Calculated properties

[PBEsol] Sn3Ge4 [C2/m], (001) surface, 12.8 Å film, hydrogen-capped: surface energy referenced to the bulk and molecular H2 = 0.465 J m-2
[r²SCAN+SOC] SnGe3 [Imm2], (110) surface, 11.9 Å film, hydrogen-capped (remark: doubtful: it includes the strain energy of another functional's geometry): surface energy referenced to the bulk and molecular H2 = 0.434 J m-2
[r2SCAN] Ge2Si3Sn (010) [Cm], hydrogen-terminated film, 4.0 Å thick: surface energy referenced to the bulk and molecular H2 = 0.228 J m-2
[MS1] SnGe4Si [I-4m2], (100) surface, 4.1 Å film, hydrogen-capped (remark: doubtful: it includes the strain energy of another functional's geometry): surface energy referenced to the bulk and molecular H2 = 0.158 J m-2
[SCAN] Ge5Si (010) [P2_1/m], hydrogen-terminated film, 6.0 Å thick (remark: doubtful: it includes the strain energy of another functional's geometry): surface energy referenced to the bulk and molecular H2 = 0.320 J m-2
[r2SCAN] ordered Si0.5Sn0.5 (001) [Fmmm], hydrogen-terminated film, 5.5 Å thick: surface energy referenced to the bulk and molecular H2 = 0.821 J m-2
[r2SCAN] Ge2Si (100) [C2], hydrogen-terminated film, 8.3 Å thick (remark: doubtful: the cell isn't fully relaxed): surface energy referenced to the bulk and molecular H2 = 0.386 J m-2
[r²SCAN+rVV10] Ge2Sn (100) [C2/m], hydrogen-terminated film, 9.0 Å thick (remark: doubtful: it includes the strain energy of another functional's geometry): surface energy referenced to the bulk and molecular H2 = 0.831 J m-2
[PET-MAD-S 1.6 (machine-learned potential)] Si5Sn2 (001) [C2/m], hydrogen-terminated film, 9.2 Å thick: surface energy referenced to the bulk and molecular H2 = 0.480 J m-2
[LDA] GeSi5 [P21/m], (010) surface, 5.8 Å film, hydrogen-capped (remark: doubtful: it includes the strain energy of another functional's geometry): surface energy referenced to the bulk and molecular H2 = 0.131 J m-2
[SG4] ordered Ge0.75Si0.25 (001) [P2_1/m], hydrogen-terminated film, 13.0 Å thick (remark: doubtful: it includes the strain energy of another functional's geometry): surface energy referenced to the bulk and molecular H2 = 0.334 J m-2
[PBEsol] Ge [P43212], (100) surface, 11.9 Å film, hydrogen-capped: surface energy referenced to the bulk and molecular H2 = 0.494 J m-2
[PBEsol] Ge2Si3 [C2/c], (001) surface, 9.3 Å film, hydrogen-capped: surface energy referenced to the bulk and molecular H2 = 0.306 J m-2
[r2SCAN] SiGe [Cm], (010) surface, 3.9 Å film, hydrogen-capped: surface energy referenced to the bulk and molecular H2 = 0.221 J m-2
[HSE06] GeSi2Sn3 (010) [Cm], hydrogen-terminated film, 8.5 Å thick (remark: doubtful: it includes the strain energy of another functional's geometry): surface energy referenced to the bulk and molecular H2 = 0.229 J m-2
[r²SCAN+SOC] ordered Si0.5Ge0.25Sn0.25 (010) [Fmm2], hydrogen-terminated film, 19.4 Å thick (remark: doubtful: it includes the strain energy of another functional's geometry): surface energy referenced to the bulk and molecular H2 = 0.305 J m-2
[PET-OMAD-S (machine-learned potential)] Ge5Sn (010) [P2_1/m], hydrogen-terminated film, 8.2 Å thick: surface energy referenced to the bulk and molecular H2 = 0.333 J m-2
[r2SCAN] CGe3Si2 (100) [I-4m2], hydrogen-terminated film, 3.7 Å thick: surface energy referenced to the bulk and molecular H2 = -0.118 J m-2
[WC] elemental silicon (Si) [P2_1/m], (010) face, hydrogen-terminated film, 11.5 Å thick (remark: doubtful: it includes the strain energy of another functional's geometry): surface energy referenced to the bulk and molecular H2 = 0.069 J m-2
[PET-OMAD-S (machine-learned potential)] CGe4Sn (100) [I-4m2], hydrogen-terminated film, 5.7 Å thick: surface energy referenced to the bulk and molecular H2 = -0.085 J m-2
[PET-MAD-S 1.6 (machine-learned potential)] ordered Sn0.25Si0.25Ge0.5 (010) [Pmc2_1], hydrogen-terminated film, 21.3 Å thick: surface energy referenced to the bulk and molecular H2 = 0.473 J m-2
[LDA] SnGe [P21], (100) surface, 12.6 Å film, hydrogen-capped (remark: doubtful: it includes the strain energy of another functional's geometry): surface energy referenced to the bulk and molecular H2 = 0.326 J m-2
[r2SCAN] Sn2GeSi [Ama2], (100) surface, 8.5 Å film, hydrogen-capped: surface energy referenced to the bulk and molecular H2 = 0.199 J m-2
[SCAN+rVV10] diamond cubic elemental tin (311), hydrogen-terminated film, 7.9 Å thick: surface energy referenced to the bulk and molecular H2 = 0.731 J m-2